r2SCAN+rVV10 run on a free-standing (111) film of 10 cation layers cut from polar orthorhombic (Pca21) Hf0.5Zr0.5O2, polar axis c, Hf and Zr in alternate planes, with 4 H2O taken up on each face and 1 × (H⁺ taken off on the positive face and H⁺ added on the negative face) per 45 Å² cell (remark: not checked against measurements) finished: surface stress along the cell's 7.14 Å edge (positive if tensile) = 1.70 N/m, surface stress perpendicular to the cell's 7.14 Å edge (positive if tensile) = 0.92 N/m, magnitude of the shear surface stress along the cell's 7.14 Å edge = 0.09 N/m